Calculated properties

ZrPbS3 (Pnma) (at T = 300 K) was studied in r2SCAN meta-GGA, where its median speed of heat-carrying phonons along the highest-κ direction equals 1.6 km s⁻¹ and its median relaxation time of heat-carrying phonons along the highest-κ direction equals 3.7 ps.

Within r²SCAN+rVV10, GeP2Se6 (R3) (at T = 300 K) is found to have a median speed of heat-carrying phonons along the highest-κ direction of 1.8 km s⁻¹ and a median relaxation time of heat-carrying phonons along the highest-κ direction of 18 ps.

CaSiTeO6 (P312) (at 300 K) was studied in r2SCAN meta-GGA, where its median speed of heat-carrying phonons along the highest-κ direction equals 3.1 km s⁻¹ and its median relaxation time of heat-carrying phonons along the highest-κ direction equals 11 ps.

orthorhombic SiAs2 (at T = 600 K) was studied in r²SCAN+rVV10, where its median heat-carrier speed in the least thermally conductive direction equals 0.88 km s⁻¹ and its median τ of heat-carrying phonons along the direction of lowest κ equals 26 ps.